{"formula": "the gas-phase reaction SiH3(NEt2) → SiH3 + NEt2", "xc": "a collision-limit estimate on PBE0-D3(BJ)", "remark": "not checked against measurements", "log10(k∞,max/s⁻¹) at 200 °C": -19.7, "log10(k∞,max/s⁻¹) at 300 °C": -13.1, "log10(k∞,max/s⁻¹) at 400 °C": -8.4}
{"formula": "Si(100)-(2×1), with one F on each dimer atom", "case": "etch step (*Si)2(*SiF)GeF → the surface without it + GeF2(g) (GeF2 leaving, with its neighbour's F; Ge in place of the reacting Si atom), 1.18 nm² cell", "xc": "rev-vdW-DF2//r2SCAN+rVV10", "remark": "not checked against measurements; for the first to leave a perfect terrace", "reaction energy to the adsorbed products, before desorption [eV]": 3.34}
{"formula": "gas-phase reaction BH2(NMe2) → BH + HNMe2", "xc": "ωB97M-V//PBE0-D3(BJ)", "remark": "not checked against measurements", "ΔH_rxn at 298 K [kJ mol⁻¹]": 511.4, "Gibbs free energy change of the reaction at 298 K and 1 bar [kJ mol⁻¹]": 466, "Gibbs free energy change of the reaction at 500 K and 1 bar [kJ mol⁻¹]": 434, "Gibbs free energy change of the reaction at 700 K and 1 bar [kJ mol⁻¹]": 403}
{"formula": "zinc-blende indium phosphide", "case": "point defect Gd_In, neutral, defect concentration 1 × 10²⁰ cm⁻³", "xc": "r2SCAN + T-matrix and Boltzmann transport", "remark": "this method missed its lab check", "mean phonon scattering rate at 0.5 THz due solely to defect-induced IFC changes [ns⁻¹]": 0.12, "mean phonon scattering rate at 1 THz due solely to defect-induced IFC changes [ns⁻¹]": 3.3, "mean phonon scattering rate at 1.5 THz due solely to defect-induced IFC changes [ns⁻¹]": 51, "mean phonon scattering rate at 2 THz due solely to defect-induced IFC changes [ns⁻¹]": 43, "mean phonon scattering rate at 3 THz due solely to defect-induced IFC changes [ns⁻¹]": 14}
{"formula": "β-silicon nitride", "sg": "P63/m", "case": "point defect As_Si, spin magnetic moments of 1 and 0 μB in charge states -2 and -3, respectively", "xc": "DD-r2SCAN", "remark": "it has rearranged away from the named sites; one charge is never the lowest (negative U); such barriers missed their lab check, and real ones can be far lower", "classical electron capture barrier at charge -2 from the configuration coordinate diagram [eV]": 0.03, "nonradiative electron capture barrier in the Marcus approximation, charge state -2 before capture [eV]": 0.02}
{"formula": "SiH2F2 adsorbed on Si-terminated IrSi(011) (axes b < a < c)", "xc": "rev-vdW-DF2", "remark": "some starts fell apart, so it may be short-lived", "longest fluorine-silicon bond length in the adsorbate [Å]": 1.61, "adsorbate Si–H bond length [Å]": 1.48}
{"formula": "MnP-type platinum silicide", "xc": "DFT-PBEsol", "remark": "not checked against measurements; the phonons aren't converged; the lattice has imaginary phonons at 295 K in one or more functionals", "ρλ along the a axis at constant λ [×10⁻¹⁶ Ω m²]": 16.0, "ρλ along the b axis at constant λ [×10⁻¹⁶ Ω m²]": 16.8, "product of bulk resistivity and electron mean free path for current along c, with constant mean free path [×10⁻¹⁶ Ω m²]": 18.9, "product of bulk resistivity and electron mean free path, averaged over current directions, with constant mean free path [×10⁻¹⁶ Ω m²]": 17.2}
{"formula": "intralayer interstitial C in free-standing monolayer SnS2 (1T phase)", "xc": "DFT-HSE06", "remark": "the same atoms are lower as another defect; a charge is only barely stable; such values missed their lab check", "(−1/−2) charge transition level above the VBM [eV]": 2.92, "(−1/−2) charge transition level below the CBM [eV]": -0.40, "charge-state transition energy E(-1/-2) on the absolute vacuum scale [eV]": -4.52}